LAK on r2SCAN geometries gives a Ga atom (bonded to 4 O at 1.81 to 1.88 Å) in amorphous InGaZnO4 of low density (5.24 g/cm³) (defect-free, quenched sample 5) (remark: such values missed their lab check; a learned potential made the glass) a ⁷¹Ga quadrupole coupling constant (C_Q) of -12.2 MHz.

HSE06 on r2SCAN geometries gives a Ga atom (bonded to 4 O at 1.85 to 1.87 Å) in amorphous In-Ga-Zn oxide (In:Ga:Zn = 1:3:2) (defect-free, quenched sample 1) (remark: such values missed their lab check; a learned potential made the glass) a ⁷¹Ga quadrupole coupling constant (C_Q) of 23.1 MHz.

HSE06 on r2SCAN geometries predicts that a Ga atom (neighbours O at 1.84, 1.85 and 1.88 Å; H at 1.56 Å; nearest metal Ga at 3.09 Å; 1.56 Å from the defect) at an O vacancy holding one H (charge -1; as H on metal; the missing O was bonded to 1 In, 1 Ga and 1 Zn; nearest metals Ga at 1.7 Å, In at 2.1 Å, Zn at 2.5 Å, Ga at 2.9 Å and Ga at 3.1 Å) in amorphous In-Ga-Zn-O (In:Ga:Zn = 1:2:1) (remark: such values missed their lab check; a learned potential made the glass; it may ionize in a larger cell; metals trap two of the electrons, and in HSE06 such forms are almost never as stable as charge +1) has a ⁷¹Ga quadrupole coupling constant (C_Q) of 16.1 MHz and an asymmetry parameter η of the electric field gradient tensor of 0.61.

DFT-r2SCAN gives a Ga atom (bonded to 4 O; 3.02 Å from the defect) at interstitial H (charge +1; as a hydroxyl; nearest metals Zn at 2.6 Å, In at 2.6 Å, In at 2.6 Å, Zn at 3.0 Å and Ga at 3.0 Å) in amorphous In-Ga-Zn oxide (In:Ga:Zn = 2:1:1) (remark: such values missed their lab check; a learned potential made the glass) a ⁷¹Ga quadrupole coupling constant (C_Q) of -19.7 MHz and an asymmetry parameter η of the electric field gradient tensor of 0.56.

DFT-r2SCAN gives a Ga atom (neighbours O at 1.87, 1.89, 1.92 and 2.00 Å; H at 1.68 Å; nearest metal Ga at 2.94 Å; 1.68 Å from the defect) at an O vacancy holding two H (charge +2; as one H on metal and a hydroxyl; the missing O was bonded to 1 In and 2 Ga; nearest metals Ga at 2.0 Å, In at 2.0 Å, Ga at 2.5 Å, Zn at 3.5 Å and Ga at 3.5 Å) in amorphous In-Ga-Zn-O (In:Ga:Zn = 2:3:1) (remark: such values missed their lab check; a learned potential made the glass) a ⁷¹Ga quadrupole coupling constant (C_Q) of 15.7 MHz and an asymmetry parameter η of the electric field gradient tensor of 0.53.

DFT-r2SCAN gives a Ga atom (bonded to 4 O; 3.99 Å from the defect) at an O vacancy (charge 0; the missing O was bonded to 1 In and 2 Zn; nearest metals In at 1.8 Å, Zn at 1.8 Å, Zn at 2.2 Å, Zn at 2.8 Å and In at 3.4 Å) in amorphous In-Ga-Zn oxide (In:Ga:Zn = 1:1:2) (remark: such values missed their lab check; a learned potential made the glass; the sign means little, as η is near 1) a ⁷¹Ga quadrupole coupling constant (C_Q) of -13.7 MHz and an asymmetry parameter η of the electric field gradient tensor of 0.95.

HSE06 on r2SCAN geometries gives a Ga atom (bonded to 4 O; 3.07 Å from the defect) at an O vacancy (charge +2; the missing O was bonded to 2 In and 1 Ga; nearest metals In at 2.2 Å, In at 2.4 Å, Ga at 2.8 Å, Ga at 3.1 Å and Ga at 3.4 Å) in amorphous In-Ga oxide (In:Ga = 1:1) (remark: such values missed their lab check; a learned potential made the glass; includes a lasting rearrangement of the glass) a ⁷¹Ga quadrupole coupling constant (C_Q) of 17.9 MHz.

HSE06 on r2SCAN geometries predicts that a Ga atom (bonded to 6 O at 1.87 to 2.13 Å) in a-Ga₂O₃ (defect-free, melt-quenched sample 4) (remark: such values missed their lab check; a learned potential made the glass) has a ⁷¹Ga quadrupole coupling constant (C_Q) of -13.0 MHz.

LAK on r2SCAN geometries predicts that a Ga atom (bonded to 5 O at 1.86 to 2.28 Å) in amorphous In-Ga-Zn-O (In:Ga:Zn = 2:2:1) (defect-free, melt-quenched sample 4) (remark: such values missed their lab check; a learned potential made the glass) has a ⁷¹Ga quadrupole coupling constant (C_Q) of 14.5 MHz.

HSE06 on r2SCAN geometries gives a Ga atom (bonded to 4 O at 1.81 to 1.99 Å) in amorphous Ga-Zn mixed oxide with a molar Ga-to-Zn ratio of 1:2 (defect-free, melt-quenched sample 2) (remark: such values missed their lab check; a learned potential made the glass) a ⁷¹Ga quadrupole coupling constant (C_Q) of 28.7 MHz.

LAK on r2SCAN geometries predicts that a Ga atom (bonded to 5 O; 3.59 Å from the defect) at an O vacancy holding one H (charge +1; as H on metal; the missing O was bonded to 3 Ga; nearest metals Ga at 1.9 Å, Ga at 2.1 Å, Ga at 2.3 Å, In at 3.0 Å and Ga at 3.4 Å) in amorphous In-Ga mixed oxide with a molar In-to-Ga ratio of 1:5 (remark: such values missed their lab check; a learned potential made the glass) has a ⁷¹Ga quadrupole coupling constant (C_Q) of -16.8 MHz.

HSE06 on r2SCAN geometries predicts that a Ga atom (bonded to 4 O; 3.94 Å from the defect) at an O vacancy holding one H (charge +1; as H on metal; the missing O was bonded to 2 In and 2 Zn; nearest metals In at 2.0 Å, Zn at 2.2 Å, In at 2.3 Å, Zn at 2.6 Å and In at 3.4 Å) in amorphous In-Ga-Zn-O (In:Ga:Zn = 4:2:3) (remark: such values missed their lab check; a learned potential made the glass) has a ⁷¹Ga quadrupole coupling constant (C_Q) of -19.6 MHz.

LAK on r2SCAN geometries predicts that a Ga atom (bonded to 4 O; to 5 O without the defect; 3.51 Å from the defect) at an O vacancy holding one H (charge +1; as H on metal; the missing O was bonded to 1 Ga and 3 Zn; nearest metals Zn at 1.7 Å, Zn at 1.8 Å, Zn at 2.6 Å, Ga at 3.2 Å and Ga at 3.2 Å) in amorphous Ga-Zn oxide (Ga:Zn = 1:1) (remark: such values missed their lab check; a learned potential made the glass; includes a lasting rearrangement of the glass) has a ⁷¹Ga quadrupole coupling constant (C_Q) of -21.7 MHz.

HSE06 on r2SCAN geometries predicts that a Ga atom (bonded to 5 O; to 6 O without the defect; 3.62 Å from the defect) at interstitial H (charge -1; as a hydroxyl; nearest metals Ga at 2.4 Å, In at 2.5 Å, In at 2.8 Å, Ga at 2.9 Å and Ga at 3.0 Å) in amorphous In-Ga mixed oxide with a molar In-to-Ga ratio of 1:2 (remark: such values missed their lab check; a learned potential made the glass; it may ionize in a larger cell; metals trap two of the electrons, and in HSE06 such forms are almost never as stable as charge +1) has a ⁷¹Ga quadrupole coupling constant (C_Q) of -31.0 MHz.

r2SCAN with semicore states gives a Ga atom (bonded to 5 O at 1.88 to 2.12 Å) in amorphous Ga-Zn mixed oxide with a molar Ga-to-Zn ratio of 5:1 (defect-free, melt-quenched sample 2) (remark: such values missed their lab check; a learned potential made the glass) a ⁷¹Ga quadrupole coupling constant (C_Q) of 11.3 MHz.

DFT-r2SCAN gives a Ga atom (bonded to 4 O; to 5 O without the defect; 2.81 Å from the defect) at interstitial H (charge +1; as a hydroxyl; nearest metals In at 2.6 Å, In at 2.6 Å, Ga at 2.8 Å, In at 2.8 Å and In at 3.2 Å) in amorphous In-Ga mixed oxide with a molar In-to-Ga ratio of 3:1 (remark: such values missed their lab check; a learned potential made the glass; includes a lasting rearrangement of the glass) a ⁷¹Ga quadrupole coupling constant (C_Q) of 26.4 MHz and an asymmetry parameter η of the electric field gradient tensor of 0.19.

HSE06 on r2SCAN geometries predicts that a Ga atom (bonded to 4 O at 1.78 to 1.96 Å) in amorphous In-Ga-Zn-O (In:Ga:Zn = 3:1:1) (defect-free, melt-quenched sample 3) (remark: such values missed their lab check; a learned potential made the glass) has a ⁷¹Ga quadrupole coupling constant (C_Q) of 24.9 MHz.

LAK on r2SCAN geometries gives a Ga atom (neighbours O at 1.95, 1.96, 1.97, 2.01 and 2.05 Å; H at 1.81 Å; nearest metal In at 3.12 Å; 1.81 Å from the defect) at interstitial H (charge -1; as H on metal; nearest metals Ga at 1.8 Å, In at 1.8 Å, In at 2.9 Å, Ga at 3.0 Å and Ga at 3.3 Å) in amorphous In-Ga mixed oxide with a molar In-to-Ga ratio of 2:1 (remark: such values missed their lab check; a learned potential made the glass; usually not the lowest form at this charge) a ⁷¹Ga quadrupole coupling constant (C_Q) of 12.1 MHz and an asymmetry parameter η of the electric field gradient tensor of 0.88.

DFT-r2SCAN gives a Ga atom (bonded to 5 O; 3.36 Å from the defect) at interstitial H (charge -1; as H on metal; nearest metals Ga at 1.5 Å, Zn at 1.7 Å, Ga at 2.9 Å, Ga at 3.3 Å and Ga at 3.4 Å) in amorphous In-Ga-Zn-O (In:Ga:Zn = 1:4:1) (remark: such values missed their lab check; a learned potential made the glass; usually not the lowest form at this charge) a ⁷¹Ga quadrupole coupling constant (C_Q) of 11.7 MHz and an asymmetry parameter η of the electric field gradient tensor of 0.68.